When HfWO5 (Pmn21) (at 16 GPa) is calculated with PBEsol, the theoretical minimum vertical band gap is 0.902 eV. When ordered Ba$_{0.5}$Sr$_{0.5}$ZrO$_3$ (#38) is calculated with PBEsol, the m$_e$* is 0.53 m_e. We ran PBEsol on GeSi$_5$C$_6$ (#156) and found that its heat of formation is -0.16 eV per atom. We ran HSE06@PBE on Ge$_2$BiSb$_3$Te$_8$ (#6) (-2.4% biaxial strain in the (001) plane) (remark: doubtful: the step to a band edge, which was taken from another method's bands, may not hold here) and found that its theoretical energy band gap is 0.25 eV. When YCr$_4$Si$_2$ (#136) is calculated with PBE, the unit cell dimension a is 7.060 angstrom and the c is 4.025 angstrom. When Y$_2$GeMoS$_8$ (#119) (-3% biaxial strain in the (001) plane) is calculated with B3LYP, the theoretical energy band gap is 1.85 eV. When a sheet of WMoO6 (+2.4% biaxial strain in its plane) is calculated with PBEsol (remark: doubtful), the average nearest-neighbor distance is 1.771 angstrom, the shortest center-to-vertex distance in the W coordination polyhedron is 1.685 angstrom and the longest W bond length in the first coordination shell is 2.136 angstrom. When zirconium orthosilicate (ZrSiO$_4$) (#13) is calculated with PBE, the average of the 6 shortest interatomic distances from the Si site is 1.845 angstrom. We ran PBE on ordered BaZr$_{0.5}$Hf$_{0.5}$O$_3$ (#123) and found that its D$_{calc}$ is 7.122 g/cm^3, its average nearest-neighbor distance is 2.274 angstrom, its unit cell dimension a is 5.955 angstrom, its c is 4.210 angstrom and its average of the 5 shortest interatomic distances from the Hf site is 2.097 angstrom. We ran PBEsol on ordered Sr$_{0.5}$Ca$_{0.5}$RuO$_3$ (#44) (+1% uniaxial strain along [100]) and found that its V/N is 11.7 A^3/atom. When HfTi$_3$AlN$_3$ (#164) (-1% uniaxial strain along [0001]) is calculated with LDA, the mean ε$_{trans}$ is 0.222 %. We ran PBEsol on KBiF4 (Cmmm) and found that its arithmetic mean of the Voigt and Reuss shear moduli is 9.23 GPa and its Hill-averaged Young's modulus is 25.09 GPa.